Calculated properties

With ωB97M-V/SMD//B3LYP-D4, we obtain for Si nitride Si-N scission by HF (SiF3-NH2 cluster, aqueous phase) (associative attack at 1 molar etchant, with 3 more water molecules included explicitly) (remark: this method missed its lab check; in ωB97M-V/SMD it lies below a neighboring minimum, so is no barrier from that side) a Gibbs energy ΔG of transition state 2 (transfer of hydrogen) relative to the infinitely separated reactants at 25 °C of -13.0 kJ/mol.
With ωB97M-V/SMD//B3LYP-D4, we obtain for the Si-O bond-breaking step in wet etching of low-k SiCOH (modeled by the Si(CH3)(OH)2-OSiH3 cluster) by HF in water (associative attack at 1 molar etchant, with 3 more water molecules included explicitly) (remark: this method missed its lab check; in ωB97M-V/SMD it lies below a neighboring minimum, so is no barrier from that side) a Gibbs energy ΔG of transition state 2 (transfer of hydrogen) relative to the infinitely separated reactants at 25 °C of 59.1 kJ/mol and a Gibbs free energy of TS3 (Si-O bond cleavage) relative to the separated reactants at 25 °C of 42.8 kJ/mol.
Calculations on the aqueous cleavage of the Ge-O bond of Ge(OH)3-OGe(OH)3 (a cluster model of GeO2) by HF2⁻ with NH4⁺ (3 further explicit waters, etchant at 1 mol/L, its parts already together, associative path) with LC-ωPBE-D3(BJ)/SMD//B3LYP-D4 (remark: this method missed its lab check; in ωB97M-V/SMD it lies below a neighboring minimum, so is no barrier from that side) yield a Gibbs energy ΔG of transition state 2 (transfer of hydrogen) relative to the infinitely separated reactants at 25 °C of 10.7 kJ/mol.
With LC-ωPBE-D3(BJ)/SMD//B3LYP-D4, we obtain for the aqueous cleavage of the Mo-O bond of MoO2(OH)-OMoO2OH (a cluster model of MoO3) by H2PO4⁻ (3 further explicit waters, etchant at 1 mol/L, a path on which the metal first binds the new group) (remark: this method missed its lab check; the vibrations don't confirm a saddle; includes the metal's uptake of water; the metal may hold too few waters; forms with a further bridge, which can be much lower, were left out) a free energy of the second transition state (Mo–O bond breaking) relative to the isolated reactants at 25 °C of -13.0 kJ/mol.
Calculations on the H3PO4-assisted Si(NH2)3-NHSiF3 + H2O reaction (aqueous Si–N cleavage, silicon nitride cluster model) (associative attack at 1 molar etchant, with 3 more water molecules included explicitly) with ωB97M-V/C-PCM//B3LYP-D4 (remark: this method missed its lab check; in ωB97M-V/SMD it lies below a neighboring minimum, so is no barrier from that side) yield a Gibbs energy ΔG of transition state 2 (transfer of hydrogen) relative to the infinitely separated reactants at 25 °C of 11.1 kJ/mol, a relative free energy of TS3 (2 H transfers, 25 °C, isolated reactants = 0) of 11.1 kJ/mol, a fourth transition-state free energy with respect to infinitely separated reactants (hydrogen transfer, 25 °C) of 22.6 kJ/mol and a G(TS5) − G(separated reactants) for H transfer at 25 °C of 19.3 kJ/mol.
Calculations on OH⁻-induced splitting of Ga(OH)2(H2O)-AsH2 (GaAs model cluster) at its Ga–As bond under aqueous conditions (no further explicit waters, etchant at 1 mol/L, hydrolysis) with ωB97M-V/SMD//B3LYP-D4 (remark: this method missed its lab check; in ωB97M-V/SMD it lies below a neighboring minimum, so is no barrier from that side; includes the metal's uptake of water; the metal may hold too few waters; with so few waters the separated reactants lie too high, so the etchant seems too reactive) yield a Gibbs energy ΔG of transition state 2 (transfer of hydrogen) relative to the infinitely separated reactants at 25 °C of -19.2 kJ/mol.
Calculations on the aqueous cleavage of the Si-N bond of Si(NH2)2(OH)-NHSiH3 (a cluster model of silicon nitride) by NH2OH (by its O) (associative attack at 1 molar etchant, with 3 more water molecules included explicitly) with LC-ωPBE-D3(BJ)/SMD//B3LYP-D4 (remark: this method missed its lab check; in ωB97M-V/SMD it lies below a neighboring minimum, so is no barrier from that side) yield a Gibbs energy ΔG of transition state 2 (transfer of hydrogen) relative to the infinitely separated reactants at 25 °C of 9.9 kJ/mol.
Calculations on the aqueous cleavage of the Si-O bond of SiF3-OB(OH)3⁻ (a cluster model of borosilicate glass) by water (associative reaction in pure water with 3 more waters included explicitly) with r2SCAN-D4/SMD//B3LYP-D4 (remark: this method missed its lab check; in ωB97M-V/SMD it lies below a neighboring minimum, so is no barrier from that side) yield a Gibbs energy ΔG of transition state 2 (transfer of hydrogen) relative to the infinitely separated reactants at 25 °C of 6.4 kJ/mol.
Calculations on Si-O bond breaking by HF(aq) in SiO2 modeled as a Si(OSiH3)(OH)2-OSiH3 cluster (associative attack at 1 molar etchant, with 2 more water molecules included explicitly) with ωB97M-V/SMD//B3LYP-D4 (remark: this method missed its lab check; in ωB97M-V/SMD it lies below a neighboring minimum, so is no barrier from that side) yield a Gibbs energy ΔG of transition state 2 (transfer of hydrogen) relative to the infinitely separated reactants at 25 °C of 46.9 kJ/mol.
With ωB97M-V/C-PCM//B3LYP-D4, we obtain for Si-C bond oxidation by H2SO5(aq) (low-k organosilicate, cluster model Si(OSiH3)3-CH3) (3 extra explicit H2O, preassociated etchant at 1 mol/L, multistep oxidation) (remark: this method missed its lab check; probably too high, as this functional overestimates saddles with a long O-O bond) a Gibbs energy of the second transition state relative to the separated reactants (C-O forms, Si-C breaks, O-O breaks and H transfer, 25 °C) of 171.7 kJ/mol.
With LC-ωPBE-D3(BJ)/SMD//B3LYP-D4, we obtain for the Si-O bond-breaking step for hydridosilsesquioxane (cluster model SiH2(OH)-OSiH3) reacting with HF2⁻ in water (associative attack at 1 molar etchant, with 3 more water molecules included explicitly) (remark: this method missed its lab check; no saddle was found, so a constrained structure stands in for it) a ΔG‡ of the second TS (Si–O scission with H transfer, 25 °C) measured from the separated reactants of 45.7 kJ/mol.
Calculations on the aqueous cleavage of the Si-N bond of Si(NHSiH3)3-NH2 (a cluster model of silicon nitride) by water (helped by F⁻) (3 further explicit waters, etchant at 1 mol/L, associative path) with ωB97M-V/C-PCM//B3LYP-D4 (remark: this method missed its lab check; in ωB97M-V/SMD it lies below a neighboring minimum, so is no barrier from that side) yield a free energy of the second transition state (Si–N bond breaking) relative to the isolated reactants at 25 °C of 12.8 kJ/mol.
With ωB97M-V/SMD//B3LYP-D4, we obtain for the Si(NHSiH3)F2-NHSiH3 + H3O⁺ acid hydrolysis reaction in water (Si–N cleavage, silicon nitride cluster model) (associative attack at 1 molar etchant, with 3 more water molecules included explicitly) (remark: this method missed its lab check; in ωB97M-V/SMD it lies below a neighboring minimum, so is no barrier from that side) a Gibbs energy ΔG of transition state 2 (transfer of hydrogen) relative to the infinitely separated reactants at 25 °C of 19.7 kJ/mol.
Calculations on Si-O bond breaking by HF(aq) in SiO2 modeled as a Si(OSiH3)F2-OSiH3 cluster (associative attack at 1 molar etchant, with 2 more water molecules included explicitly) with PBE0-D3(BJ)/SMD//B3LYP-D4 (remark: this method missed its lab check; in ωB97M-V/SMD it lies below a neighboring minimum, so is no barrier from that side) yield a Gibbs energy ΔG of transition state 2 (transfer of hydrogen) relative to the infinitely separated reactants at 25 °C of 35.4 kJ/mol and a Gibbs free energy of TS3 (Si-O bond cleavage) relative to the separated reactants at 25 °C of 45.8 kJ/mol.
Calculations on the aqueous cleavage of the Si-O bond of Si(OSi(OH)3)(OH)2-OSi(OH)3 (a cluster model of SiO2) by HF2⁻ (associative attack at 1 molar etchant, with 3 more water molecules included explicitly) with ωB97M-V/C-PCM//B3LYP-D4 (remark: this method missed its lab check; in ωB97M-V/SMD it lies below a neighboring minimum, so is no barrier from that side) yield a Gibbs energy ΔG of transition state 2 (transfer of hydrogen) relative to the infinitely separated reactants at 25 °C of 15.5 kJ/mol.
With ωB97M-V/SMD//B3LYP-D4, we obtain for the aqueous cleavage of the Si-O bond of Si(CH2SiH3)(OH)2-OSiH3 (a cluster model of a low-k film or a silane's monolayer) by HF with H3O⁺ (associative mechanism, 3 additional explicit waters, preformed etchant complex at 1 mol/L) (remark: this method missed its lab check; in ωB97M-V/SMD it lies below a neighboring minimum, so is no barrier from that side) a Gibbs energy ΔG of transition state 2 (transfer of hydrogen) relative to the infinitely separated reactants at 25 °C of 24.2 kJ/mol, a fourth transition-state free energy with respect to infinitely separated reactants (hydrogen transfer, 25 °C) of 40.7 kJ/mol and a free energy of TS5 (Si-O bond breaking) at 25 °C with respect to the separated reactants of 40.6 kJ/mol.
Calculations on HF2⁻-induced splitting of Si(CH3)(OH)2-NHSiH3 (SiCN model cluster) at its Si–N bond under aqueous conditions (associative attack at 1 molar etchant, with 3 more water molecules included explicitly) with ωB97M-V/SMD//B3LYP-D4 (remark: this method missed its lab check; in ωB97M-V/SMD it lies below a neighboring minimum, so is no barrier from that side) yield a free energy of the second transition state (Si–N bond breaking) relative to the isolated reactants at 25 °C of 9.4 kJ/mol.
With ωB97M-V/C-PCM//B3LYP-D4, we obtain for the aqueous cleavage of the B-N bond of B(OH)2-NHB(NH2)2 (a cluster model of boron nitride) by water (helped by H3PO4) (associative attack at 1 molar etchant, with 3 more water molecules included explicitly) (remark: this method missed its lab check; in ωB97M-V/SMD it lies below a neighboring minimum, so is no barrier from that side) a Gibbs energy ΔG of transition state 2 (transfer of hydrogen) relative to the infinitely separated reactants at 25 °C of 37.8 kJ/mol.
Calculations on H3O⁺-mediated Ga–P bond hydrolysis in Ga(OH)2(H2O)–PH2 (GaP cluster model) in aqueous solution (hydrolysis reaction, 2 additional explicit waters, etchant concentration 1 mol/L) with ωB97M-V/C-PCM//B3LYP-D4 (remark: this method missed its lab check; in ωB97M-V/SMD it lies below a neighboring minimum, so is no barrier from that side; the vibrations don't confirm a saddle; includes the metal's uptake of water; the metal may hold too few waters) yield a free energy of the second transition state (Ga–P bond breaking) relative to the isolated reactants at 25 °C of -20.1 kJ/mol.
Calculations on the aqueous cleavage of the Si-O bond of SiF3-OPO(OH)2 (a cluster model of phosphosilicate glass) by acid hydrolysis with H3O⁺ (3 further explicit waters, etchant at 1 mol/L, associative path) with ωB97M-V/C-PCM//B3LYP-D4 (remark: this method missed its lab check; in ωB97M-V/SMD it lies below a neighboring minimum, so is no barrier from that side; probably too high, as the hydronium must stay beside the bond) yield a Gibbs free energy of TS2 (2 H transfers) relative to the separated reactants at 25 °C of 28.9 kJ/mol.
With r2SCAN-D4/SMD//B3LYP-D4, we obtain for the aqueous oxidation of the Ga-As bond of Ga(OH)2(H2O)-AsH2 (a cluster model of GaAs) by H2O2 (1 further explicit water, etchant at 1 mol/L, multistep oxidation) (remark: this method missed its lab check; no saddle was found, so a constrained structure stands in for it; includes the metal's uptake of water; the metal may hold too few waters) a free energy of the second transition state (Ga–As bond breaking) relative to the isolated reactants at 25 °C of -216.6 kJ/mol.
With r2SCAN-D4/SMD//B3LYP-D4, we obtain for the aqueous cleavage of the Ti-N bond of Ti(NH2)3-NHTi(NH2)3 (a cluster model of a nitrogen-rich nitride of Ti) by F⁻ (pathway with the entering group first bound to the metal, at 1 M etchant with 3 more explicit waters) (remark: this method missed its lab check; no saddle was found, so a constrained structure stands in for it; includes the metal's uptake of water; the metal may hold too few waters; forms with a further bridge, which can be much lower, were left out) a free energy of the second transition state (Ti–N bond breaking) relative to the isolated reactants at 25 °C of -273.7 kJ/mol.
Calculations on Si–O scission by 2 HF(aq) in the Si(OSiH3)2(OH)-OSiH3 cluster representing SiO2 (associative mechanism, 3 additional explicit waters, preformed etchant complex at 1 mol/L) with ωB97M-V/SMD//B3LYP-D4 (remark: this method missed its lab check; in ωB97M-V/SMD it lies below a neighboring minimum, so is no barrier from that side) yield a Gibbs energy ΔG of transition state 2 (transfer of hydrogen) relative to the infinitely separated reactants at 25 °C of 50.0 kJ/mol and a Gibbs free energy of TS3 (Si-O bond cleavage) relative to the separated reactants at 25 °C of 44.8 kJ/mol.
With DLPNO-CCSD(T)/CBS//B3LYP-D4 plus ωB97M-V/SMD solvation, we obtain for aq. HO2⁻ oxidation of Si(SiH3)2(OH)-SiH3 (Si-Si bond, Si cluster model) (1 further explicit water, etchant at 1 mol/L, multistep oxidation) (remark: this method missed its lab check; the vibrations don't confirm a saddle; with so few waters the separated reactants lie too high, so the etchant seems too reactive) a G_rel of TS2 (Si–O formation + Si–Si scission + O–O scission + H transfer, 25 °C, zero at isolated reactants) of 1.6 kJ/mol.